Calculations on Cd3TeSe2 (Fdd2) with r2SCAN+rVV10 yield an isochoric specific heat at 298 K of 0.233 J/(g K).
Calculations on Al2 Ca2 O5 (Ima2, No. 46) with DFT (r2SCAN) yield an isochoric specific heat at 298 K of 0.760 J/(g K).
With DFT (r2SCAN), we obtain for Rb2Al2Si3O10 (Fdd2) an isochoric specific heat at 298 K of 0.594 J/(g K).
Calculations on B2 Cs2 Li1 Nd1 O6 (Pbcm, No. 57) with DFT (r2SCAN) yield an isochoric specific heat at 298 K of 0.395 J/(g K).
With r2SCAN+rVV10, we obtain for Ba1 Ga2 Te4 (P4/nbm, No. 125) an isochoric specific heat at 298 K of 0.215 J/(g K).
Calculations on Au1 Cs1 S1 (Cmcm, No. 63) with r2SCAN+rVV10 yield an isochoric specific heat at 298 K of 0.196 J/(g K).
Calculations on Bi1 N1 Sr2 Zn1 (P21/m, No. 11) with r2SCAN+rVV10 yield an isochoric specific heat at 298 K of 0.250 J/(g K).
Calculations on PbSO3 (P21/m) with DFT (r2SCAN) yield an isochoric specific heat at 298 K of 0.325 J/(g K).
Calculations on Cd3 Mg1 Te4 (I-42m, No. 121) with r2SCAN+rVV10 yield an isochoric specific heat at 298 K of 0.221 J/(g K).
Calculations on Se2O5 (P21/c) with r2SCAN+rVV10 yield an isochoric specific heat at 298 K of 0.544 J/(g K).
With r2SCAN+rVV10, we obtain for In2 S5 Te1 (P1, No. 1) an isochoric specific heat at 298 K of 0.354 J/(g K).
With DFT (r2SCAN), we obtain for F2 Ge2 O3 (P-1, No. 2) an isochoric specific heat at 298 K of 0.546 J/(g K).
With r2SCAN+U, we obtain for K2 Ni1 O2 (I4/mmm, No. 139) an isochoric specific heat at 298 K of 0.643 J/(g K).
With r2SCAN+rVV10, we obtain for Au1 Br3 Rb1 (C2/m, No. 12) an isochoric specific heat at 298 K of 0.234 J/(g K).
Calculations on Al1 Br4 K1 (Pnna, No. 52) with r2SCAN+rVV10 yield an isochoric specific heat at 298 K of 0.365 J/(g K).
Calculations on Ge1 Hg1 Li2 Se4 (I-42m, No. 121) with r2SCAN+rVV10 yield an isochoric specific heat at 298 K of 0.302 J/(g K).
With DFT (r2SCAN), we obtain for Ca1 N2 Sr1 Zn1 (I4mm, No. 107) an isochoric specific heat at 298 K of 0.480 J/(g K).
With DFT (r2SCAN), we obtain for CuWO4 (P-1) an isochoric specific heat at 298 K of 0.356 J/(g K).
Calculations on SrAg2TiS4 (I222) with DFT (r2SCAN) yield an isochoric specific heat at 298 K of 0.385 J/(g K).
Calculations on BaAs2O6 (P-31m) with DFT (r2SCAN) yield an isochoric specific heat at 298 K of 0.414 J/(g K).
Calculations on Ag1 Al1 Cd1 Te3 (Cm, No. 8) with r2SCAN+rVV10 yield an isochoric specific heat at 298 K of 0.227 J/(g K).
Calculations on Ag3 Rb1 Se5 Sm2 (Cmcm, No. 63) with r2SCAN+rVV10 yield an isochoric specific heat at 298 K of 0.242 J/(g K).
Calculations on MgGa2Te4 (P-42m) with r2SCAN+rVV10 yield an isochoric specific heat at 298 K of 0.247 J/(g K).
Calculations on Ga2 Ni1 S4 (C2, No. 5) with DFT (r2SCAN) yield an isochoric specific heat at 298 K of 0.476 J/(g K).